Simulation summary

Q: What does r²SCAN give for YGe2 in Cmmm?
A: The interband contribution to ε<sub>2</sub> at 0.5 eV is 66, the interband contribution to ε<sub>2</sub> at 0.75 eV is 54, the interband contribution to ε<sub>2</sub> at 1 eV is 43, the interband contribution to ε<sub>2</sub> at 1.25 eV is 36, the interband contribution to ε<sub>2</sub> at 1.5 eV is 33 and the interband contribution to ε<sub>2</sub> at 2 eV is 21.

Q: What does r²SCAN give for Y4C2TeS in P-6m2?
A: The interband contribution to ε<sub>2</sub> at 0.5 eV is 2.2, the interband contribution to ε<sub>2</sub> at 0.75 eV is 2.5, the interband contribution to ε<sub>2</sub> at 1 eV is 5.0, the interband contribution to ε<sub>2</sub> at 1.25 eV is 6.6, the interband contribution to ε<sub>2</sub> at 1.5 eV is 6.6 and the interband contribution to ε<sub>2</sub> at 2 eV is 6.2.

Task: estimate the r²SCAN result for ZrTi<sub>2</sub>V in P4/mmm, no. 123.
Answer: interband contribution to ε<sub>2</sub> at 0.5 eV 62, interband contribution to ε<sub>2</sub> at 0.75 eV 49, interband contribution to ε<sub>2</sub> at 1 eV 35, interband contribution to ε<sub>2</sub> at 1.25 eV 26, interband contribution to ε<sub>2</sub> at 1.5 eV 22 and interband contribution to ε<sub>2</sub> at 2 eV 18

Task: estimate the r²SCAN result for LaNi<sub>2</sub>ZnAl<sub>4</sub> in Immm, no. 71.
Answer: interband contribution to ε<sub>2</sub> at 0.5 eV 48, interband contribution to ε<sub>2</sub> at 0.75 eV 45, interband contribution to ε<sub>2</sub> at 1 eV 33, interband contribution to ε<sub>2</sub> at 1.25 eV 23, interband contribution to ε<sub>2</sub> at 1.5 eV 19 and interband contribution to ε<sub>2</sub> at 2 eV 16

Q: What does r²SCAN give for Ni<sub>2</sub>PtZn<sub>2</sub> in C2/m, no. 12?
A: The interband contribution to ε<sub>2</sub> at 0.5 eV is 65, the interband contribution to ε<sub>2</sub> at 0.75 eV is 49, the interband contribution to ε<sub>2</sub> at 1 eV is 40, the interband contribution to ε<sub>2</sub> at 1.25 eV is 32, the interband contribution to ε<sub>2</sub> at 1.5 eV is 25 and the interband contribution to ε<sub>2</sub> at 2 eV is 18.

Task: estimate the r²SCAN result for Y<sub>5</sub>Au<sub>4</sub>Ga in P4/mmm, no. 123.
Answer: interband contribution to ε<sub>2</sub> at 0.5 eV 83, interband contribution to ε<sub>2</sub> at 0.75 eV 61, interband contribution to ε<sub>2</sub> at 1 eV 28, interband contribution to ε<sub>2</sub> at 1.25 eV 17, interband contribution to ε<sub>2</sub> at 1.5 eV 13 and interband contribution to ε<sub>2</sub> at 2 eV 12

Task: estimate the r²SCAN result for Tm2Ru3Ge5 in Ibam.
Answer: interband contribution to ε<sub>2</sub> at 0.5 eV 23, interband contribution to ε<sub>2</sub> at 0.75 eV 30, interband contribution to ε<sub>2</sub> at 1 eV 25, interband contribution to ε<sub>2</sub> at 1.25 eV 17, interband contribution to ε<sub>2</sub> at 1.5 eV 19 and interband contribution to ε<sub>2</sub> at 2 eV 15

Task: estimate the r²SCAN result for Cu<sub>3</sub>V<sub>4</sub>S<sub>8</sub> in Cm, no. 8.
Answer: interband contribution to ε<sub>2</sub> at 3 eV 7.2 and interband contribution to ε<sub>2</sub> at 5 eV 6.4